Calculated properties

* GeNb₃S₆ in P6₃/mcm, no. 193, valence-band holes: r2SCAN + spin-orbit coupling (remark: The undoped crystal's own electrons and holes change the coefficient by 10 μV/K or more up to 10²¹ per cm³ at 300 K, up to 10²¹ at 600 K and up to 10²¹ at 900 K, and the second set's often at heavier doping and lower temperature too. Those values hang on the overlap, and on giving electrons and holes the same relaxation time. r2SCAN can close a real gap. HSE06 gives these bands no gap) Seebeck coefficient S at T = 900 K and doping concentration 1e+18 cm⁻³ 38 μV/K, Seebeck coefficient S at T = 900 K and doping concentration 1e+19 cm⁻³ 37 μV/K, Seebeck coefficient S at T = 900 K and doping concentration 1e+20 cm⁻³ 37 μV/K, Seebeck coefficient S at T = 900 K and doping concentration 1e+21 cm⁻³ 31 μV/K
* ZnBeSe₂ in P4̄m2, no. 115: r2SCAN Raman shift Δν̃ of the most intense peak 104 cm⁻¹, percent of the area under the Raman spectrum due to the strongest band 54, scattering efficiency of the strongest Raman line 310 ×10⁻⁹ per cm per sr, spectrally integrated Raman efficiency (all bands) 580 ×10⁻⁹ per cm per sr, Tr(ε_∞)/3 5.97
* lithium tetrafluoroborate in P3₁21, no. 152: r2SCAN high-frequency dielectric constant ε_∞ 1.68, ionic permittivity 1.96, optical index n 1.30, optical birefringence 0.003, reflectivity below the band gap 0.017, electronic polarizability 3.23 Å³ per formula unit
* Ag₅ScF₈ in C2, no. 5: r2SCAN volume 14.6 A^3/atom